1. GaN, Au-on-Ga substitution (Au_Ga), charge state +1, 3 unpaired electrons, free-carrier scattering neglected, defect concentration 1 × 10²⁰ cm⁻³, T = 300 K, RTA: PBEsol (partly with r²SCAN force constants) + T-matrix and Boltzmann transport (remark: the same calculation in r2SCAN missed its lab check on dopants that give free carriers; the defect's scattering is probably a little low; leaves out scattering by the defect's spin or reorientation; from a small supercell, whose images affect the defect strongly) phonon frequency (below which 50% of the heat is carried) 3.4 THz, phonon mean free path (below which 50% of the heat is carried) 140 nm
2. Si2N2O [Cmc21], Al-vacancy pair (Al_Si–V_N), charge +1, spin 1/2, about C1 symmetry, nucleus: O with 2 Si at 1.59 to 1.67 Å, 3.65 Å from the atom with the most spin: r²SCAN on HSE06 geometries (remark: this charge is never the stable one; not fully relaxed) quadrupole coupling eQVzz/h of ¹⁷O -5.42 MHz, net spin on the atom (in its Voronoi cell) 0.036 electrons
3. dissociation of adsorbed CH3C(CH)CH3 into adsorbed CH3C(C)CH3 and H on Rh(111): r²SCAN+rVV10//rev-vdW-DF2 (remark: the same calculation in rev-vdW-DF2 missed its lab check; the slab's lower magnetic state isn't used) activation barrier from the adsorbed reactant 0.11 eV
4. amorphous InGaZnO4, Zn atom (bonded to 5 O; 3.97 Å from the defect) at an O vacancy (charge +2; the missing O was bonded to 1 In, 1 Ga and 2 Zn; nearest metals Zn at 1.9 Å, Ga at 2.1 Å, Zn at 2.5 Å, In at 3.0 Å and Ga at 3.1 Å): HSE06 on r²SCAN geometries (remark: such values missed their lab check; a learned potential made the glass; the sign means little, as η is near 1) quadrupole coupling C_Q of ⁶⁷Zn -14.0 MHz
5. rutile-type TiO2 with 2 substitutional Ga on the Ti sublattice and 1 vacancy on the O sublattice per 8-formula-unit cell, most stable configuration found, (110)-oriented film pseudomorphic on RuO2, P1 symmetry: LDA (remark: not checked against measurements; for one orientation of the dopants) strain energy relative to the stress-free cell 60.5 meV per formula unit, mean in-plane stress (positive if tensile) 2.8 GPa, strain imposed on the film's plane through the basal lattice constant (positive if tensile) -2.62 %, strain imposed on the film's plane through lattice constant c (positive if tensile) 4.46 %
6. 5L-MoS2 in the AbA/BaB/AcA/CbC/BcB stacking configuration, stacking sequence read from the bottom up, capital letters denote anions: r²SCAN+rVV10 (remark: not checked against measurements) calculated band gap 1.1 eV
7. few-layer WSe2 with 4 layers stacked as AbA–CaC–AbA–BcB, stacking sequence read from the bottom up, capital letters denote anions: rev-vdW-DF2 with spin-orbit coupling (remark: not checked against measurements) calculated band gap 0.9 eV
8. beta-Si3N4 [P63/m], Pt on Si's site, net spin 1 μB at charge +1 and 0 μB at charge 0: r²SCAN (remark: such values missed their lab check) relaxation energy (charge +1, from the geometry of charge 0) 0.52 eV, Huang Rhys factor (charge +1, from the geometry of charge 0) 11, effective phonon energy (charge +1, along the +1/0 configuration coordinate) 34 meV, relaxation energy (charge 0, from the geometry of charge +1) 0.57 eV, Huang Rhys factor (charge 0, from the geometry of charge +1) 11, effective phonon energy (charge 0, along the +1/0 configuration coordinate) 37 meV
9. free pair of neutral xenon and platinum atoms, lowest electronic state found, relative to the separated-atom limit: scalar-relativistic MP2 (remark: not checked against measurements) interaction energy (0.45 Å apart) 6222.0 eV, interaction energy (0.5 Å apart) 4503.4 eV, interaction energy (0.6 Å apart) 2524.0 eV, interaction energy (0.7 Å apart) 1462.0 eV, interaction energy (0.8 Å apart) 878.8 eV, interaction energy (0.9 Å apart) 549.8 eV
10. free pair of neutral silver and platinum atoms, lowest-energy electronic state found: scalar-relativistic r²SCAN energy of the next electron configuration found above the lowest (0.4 Å apart) 0.59 eV, energy of the next electron configuration found above the lowest (0.45 Å apart) 0.28 eV, energy of the next electron configuration found above the lowest (0.5 Å apart) 0.99 eV, energy of the next electron configuration found above the lowest (0.8 Å apart) 0.70 eV, energy of the next electron configuration found above the lowest (0.9 Å apart) 0.11 eV, energy of the next electron configuration found above the lowest (1 Å apart) 0.33 eV
11. H-covered Si(001)-2×1, reaction SiHCl3(g) + H* → SiHCl2* + HCl(g) (exchange with a surface group; the two bonds swap partners) at a surface Ge atom next to Ge, 2.36 nm² cell: ωB97M-V//r²SCAN+rVV10 with a CCSD(T) cluster correction (remark: not checked against measurements) adsorption energy before reaction (negative if bound) -0.39 eV, reaction energy (from the separated reactants to the separated products) 0.36 eV, reaction energy (from the separated reactants to the adsorbed products, before desorption) 0.20 eV, desorption energy of the gaseous product 0.16 eV
12. amorphous In-Ga-Zn oxide (In:Ga:Zn = 2:1:1), O atom (bonded to 3 In and 1 Ga; 3.07 Å from the defect) at an O vacancy (charge 0; the missing O was bonded to 2 Ga and 1 Zn; nearest metals Zn at 1.5 Å, Ga at 1.6 Å, Ga at 2.3 Å, Ga at 2.5 Å and Ga at 3.4 Å): HSE06 on r²SCAN geometries (remark: such values missed their lab check; a learned potential made the glass) quadrupole coupling C_Q of ¹⁷O 2.07 MHz